DFT results

Formula & Case & Method & Remark & Solution energy (taking up α-cristobalite and giving off monoclinic HfO2) [eV per Si] \\
\hline
a free-standing (101) film of 6 cation layers cut from tetragonal (P42/nmc) Hf0.5Zr0.5O2 & indexed on a 3.6 × 3.6 × 5.2 Å cell, Hf and Zr in alternate planes, bare, doped with 1 Si for Hf per 45 Å² cell, dopants in the middle layers & one-shot HSE06 on r2SCAN+rVV10 orbitals and geometries & not checked against measurements & 0.980 \\